At the DFT (PBEsol) level, a neutral Te_Pd center (site 2 of 3) in PdTe [P4₂/m, tetragonal] (32-atom supercell, Te-rich conditions) shows a defect formation energy of 0.37 eV.

According to MACE-MPA-0 (machine-learned potential), a neutral Oᵢ center in TiLuSi [P4/nmm, tetragonal] (24-atom supercell, referenced to the pure elements) has a defect formation energy of -4.10 eV.